1. Nb₁₀O₂₃ in C2/m, #12, (110) facet: DFT-r2SCAN surface energy 0.8 J/m²
2. Heusler Pd2TiSn in Fm-3m, (331) surface: DFT-r2SCAN surface energy 1.4 J/m²